Calculated properties

- MoO2I2 + SiH3N(CH3)2 → MoO2(N(CH3)2)I + SiH3I (ligand exchange, gas phase): ωB97M-V//ωB97X-D3(BJ) Eckart tunneling factor at the highest transition state (100 °C) 1, Eckart tunneling factor at the highest transition state (200 °C) 1, Eckart tunneling factor at the highest transition state (300 °C) 1, Eckart tunneling factor at the highest transition state (400 °C) 1
- gas-phase protolysis Ir(MeCp)(chd) + HCl → Ir(chd)Cl + MeCpH, MeCpH: 1-methylcyclopentadiene, chd: 1,3-cyclohexadiene: ωB97M-V//ωB97X-D3(BJ) Eckart tunneling factor at the highest transition state (100 °C) 1, Eckart tunneling factor at the highest transition state (200 °C) 1, Eckart tunneling factor at the highest transition state (300 °C) 1, Eckart tunneling factor at the highest transition state (400 °C) 1